Simulation summary

[r2SCAN+rVV10 with HSE06 band edges] Sr6SeS5 (space group C2/m), F on S's site, site 4h at 0 0.17 0.5: unpaired electron count at charge +1 = 0.00, unpaired electron count at charge 0 = 1
[r2SCAN with HSE06 band edges] YAG (Y3Al5O12) (space group Ia-3d), Ti on Y's site: unpaired electron count at charge +1 = 0.00, unpaired electron count at charge 0 = 1, unpaired electron count at charge -1 = 2
[r2SCAN+rVV10 with HSE06 band edges] BaLaAgSe2S (space group Cmcm), F on S's site: unpaired electron count at charge +1 = 0.00, unpaired electron count at charge 0 = 1, unpaired electron count at charge -1 = 0.00
[r2SCAN with HSE06 band edges] Th3P4-type hafnium(IV) nitride, Hfᵢ (remark: further charges may be stable): unpaired electron count at charge +4 = 0.00, unpaired electron count at charge +2 = 0.00, unpaired electron count at charge +1 = 1, unpaired electron count at charge -1 = 1
[r2SCAN with HSE06 band edges] GaCa₆N₅ (space group P6₃/mcm, #193), Li_Ca: unpaired electron count at charge 0 = 1, unpaired electron count at charge -1 = 0.00
[r2SCAN with HSE06 band edges] monoclinic RbTaO3 (space group C2/m), interstitial Rb (remark: further charges may be stable): unpaired electron count at charge +1 = 0.00, unpaired electron count at charge 0 = 1
[r2SCAN+rVV10 with HSE06 band edges] TlSbP₂S₆ (space group P2₁, #4), Va_Sb: unpaired electron count at charge -1 = 0.00, unpaired electron count at charge -3 = 0.00, unpaired electron count at charge -4 = 1
[r2SCAN+rVV10 with HSE06 band edges] chalcopyrite AGSe (space group I-42d, #122), Ga_Ag (remark: further charges may be stable): unpaired electron count at charge +2 = 0.00, unpaired electron count at charge +1 = 1, unpaired electron count at charge 0 = 0.00